DFT results

Formula  System  Theory  Remark  Defect level for the vertical transition from charge +1 to 0, measured from the silicon valence band edge [eV]  Lattice relaxation energy following the vertical +1 → 0 transition [eV]  Defect level for the vertical transition from charge 0 to +1, measured from the silicon valence band edge [eV]  Lattice relaxation energy following the vertical 0 → +1 transition [eV]  ΔQ (+1/0) [amu^½ Å]
interstitial H near the interface of HfO$_2$/SiO$_2$ on Si(001)  upper (001) Si/SiO$_2$ face, interface 1, 0.2 Å into Si, bonded to 2 Si (charge +1) or 1 Si (charge -1)  HSE06 hybrid DFT  one site in one model; this method missed its lab check; includes rebonding  1.09  0.37  0.25  0.46  5.5
Si(001) surface covered with Si$_4$O$_5$N$_2$  Si dangling bond (backed by three Si, a centre of the Pb family) near the interface, 0.9 Å on the silicon side of interface no. 1  HSE06 hybrid DFT  one site in one model; one charge is only metastable; this method failed its lab check  -0.03  0.13  -0.16  0.01  0.8